First-principles data

Within DFT-r2SCAN, an O atom (neighbours In at 2.12 Å (which has 6 O), In at 2.19 Å (5 O), In at 2.27 Å (6 O)) in amorphous InZnO_x (In/Zn = 5/1) (sample 4, generated by quenching, no defect introduced) (remark: not checked against measurements; a learned potential made the glass) is found to have an initial-state O 1s binding energy relative to the average for oxygen in the defect-free film of -0.65 eV.